Calculated properties

With HSE06 ΔSCF on r²SCAN geometries, we obtain for a Ge–Ge defect pair (Ge_Y–Ge_Y) in cubic Y2O3 (Ia-3, no. 206) (charge 0, on the Y site with 6 O at 2.25 to 2.33 Å and the Y site with 6 O at 2.28 Å, atom: Ge with 4 O at 1.77 to 1.82 Å, part of the defect) (remark: such values missed their lab check) a Ge 2p XPS chemical shift vs. Ge on the Y site (q = +1) of -0.42 eV.
With B2GP-PLYP-D3(BJ)//ωB97X-D3(BJ), we obtain for the gas-phase dissociative ionization e⁻ + LaEt2(OH) → LaEt2⁺ + OH + 2 e⁻ (remark: not checked against measurements) an Eth (thermochemical, 0 K) of 10.00 eV.
With HSE, we obtain for a Hf–Na defect pair (Hf_Si–Na_i) in α-quartz SiO2 (P3221, no. 154) (charge 0, spin 1/2, about C1 symmetry, nucleus: Si with 4 O at 1.58 to 1.64 Å, 3.52 Å from the atom with the most spin) (remark: this charge is never the stable one; the isotropic part lacks core polarization) an isotropic hyperfine constant a(²⁹Si) of -7.67 MHz and an axial component b of the ²⁹Si hyperfine tensor (A∥ = a + 2b) of -0.75 MHz.
With HSE06-D3(BJ)//r²SCAN+rVV10, we obtain for a neutral N atom on Si's site in H:3C-SiC(001) (2×1 reconstruction) (in-plane supercell area 1.52 nm²) (remark: r2SCAN+rVV10 missed its lab check; the dopant has lost some of that site's bonds) a segregation energy from the ninth atomic layer to the top atomic layer, with that site's H released to the gas as ½ H2, negative if favourable of -4.04 eV.
With HSE, we obtain for Co on Ti's site in rutile TiO2 (P42/mnm) a distance between Co and its nearest neighbor O in the +1 charge state of 1.93 angstrom, an off-centre displacement of the Co atom at charge +1 of 0.00 angstrom, a distance between Co and its nearest neighbor O in the 0 charge state of 1.89 angstrom, an off-centre displacement of the Co atom at charge 0 of 0.00 angstrom, a distance between Co and its nearest neighbor O in the -2 charge state of 2.05 angstrom and an off-centre displacement of the Co atom at charge -2 of 0.00 angstrom.
With ωB97M-V on a saddle from the learned potential OrbMol-v2, we obtain for the gas-phase protolysis Ti(N(CH3)2)2Cl2 + N2H4 → Ti(N(CH3)2)2(NH2NH)Cl + HCl (remark: not checked against measurements; DFT didn't confirm this saddle) a relative electronic energy of the singlet TS for step 2 of 2 (separated reactants taken as zero) of 28.2 kJ/mol.
Calculations on oxygen-deficient ferroelectric o-phase ZrO2 (Pca2_1), uncompensated, O-site vacancy fraction 3.12% ((001) film, in-plane strain 0% (biaxial), Zr32O62 cell, uniform P → −P path via the tetragonal structure) with HSE06 on r²SCAN+rVV10 geometries yield a calculated bandgap energy (at the transition state) of 2.0 eV.
Calculations on a Ga atom (bonded to 4 O at 1.83 to 1.88 Å) (the lower in coupling of 2 such) in amorphous Ga-Zn oxide (Ga:Zn = 1:1) (defect-free, quenched sample 3) with r²SCAN with semicore states (remark: such values missed their lab check; a learned potential made the glass) yield a gallium-71 quadrupolar coupling C_Q of 11.5 MHz.
Calculations on the gas-phase protolysis ScCp2Cl + HCOOH → Sc(HCOO)Cp2 + HCl with ωB97X-D3(BJ) yield an activation entropy ΔS‡ at 298 K and 1 bar for the singlet pathway from isolated reactants of -188.2 J/(mol K) and a zero-point energy correction to the activation enthalpy from separated reactants (singlet pathway) of -6.3 kJ/mol.
Calculations on CHCHCHCHCCH adsorbed on Hf/N-terminated HfN(100) with rev-vdW-DF2 yield a minimum bond length from adsorbed-species carbon to surface hafnium of 2.34 angstrom and a maximum C–C bond distance in the adsorbate of 1.50 angstrom.
With r²SCAN with half a core hole, we obtain for an O atom (neighbours Ga at 1.87 Å (which has 4 O), Ga at 1.92 Å (5 O), In at 2.10 Å (6 O); 2.48 Å from the defect) at an O vacancy (charge +2; the missing O was bonded to 1 In and 2 Ga; nearest metals Ga at 2.1 Å, In at 2.2 Å, Ga at 2.6 Å, Ga at 2.8 Å and In at 3.6 Å) in In-Ga-O in the amorphous phase (In:Ga at. ratio 2:1) (remark: such values missed their lab check; a learned potential made the glass; includes a lasting rearrangement of the glass) an O K-edge XANES onset shift (same atom, with defect minus without) of 0.24 eV and an O K-edge XAS centroid shift vs. the same atom in the defect-free structure of 0.11 eV.
Calculations on the surface reaction MoF5_ad → MoF4_ad + F_ad on Si-terminated Mo3Si(110) in the presence of 14.8 coadsorbed H per nm² (slab cell with a surface area of 1.35 nm²) with rev-vdW-DF2 (remark: this method missed its lab check on clean surfaces' barriers; the layer rearranges into a higher form than its reference, and a lower one may exist; further bonds break past the saddle) yield a saddle-point energy with respect to the gaseous reactant of -2.24 eV and an ETS(covered) − ETS(clean), both relative to the gas phase of 0.45 eV.